We ran DFT (r2SCAN) on CoCu3Al2 (P4mm) and found that its calculated band gap is 0.00 eV.

We ran DFT-LDA on MoCo3 (P-6m2) and found that its calculated band gap is 0.00 eV.

We ran hybrid DFT (HSE06) on Sn5S2SeTe2 (R-3m) ((0001) plane strained biaxially by +0.8%) and found that its calculated band gap is 0.00 eV.

We ran hybrid DFT (HSE06) on La2Ni2SnSiAs2 (P4mm) (+1% biaxial (001) strain at constant perpendicular cell length) and found that its calculated band gap is 0.00 eV.

When Hg6S5Se (C222) (cell parameters taken from Cd6S5Se) is calculated with hybrid DFT (HSE06), the calculated band gap is 0.29 eV.

When L12 TiPd3 ((111) plane strained biaxially by -2%) is calculated with AM05, the calculated band gap is 0.00 eV.

We ran DFT-LDA on GaAl5P5As (P3m1) and found that its calculated band gap is 1.16 eV.

When Cs4AuH3 (Fmmm) is calculated with DFT (r2SCAN), the calculated band gap is 1.90 eV.

We ran DD-RSH-CAM on anticotunnite lithium oxide (at a pressure of 12 GPa) and found that its calculated band gap is 10.83 eV. When Li2O (Fm-3m) at ambient pressure is measured, the band gap is 8.0 eV (single crystal).

When V2Bi5O12 (C2/m) (ferromagnetic (110) sheets with alternating magnetization) is calculated with DFT (PBEsol), the calculated band gap is 0.34 eV.

When Ge2H2Cl4 (P21/c) is calculated with PBE0-1/3, the calculated band gap is 6.83 eV.

We ran DFT (r2SCAN) on K4HgP2 (R-3m) (+1% biaxial strain in the (11-20) plane) and found that its calculated band gap is 1.23 eV.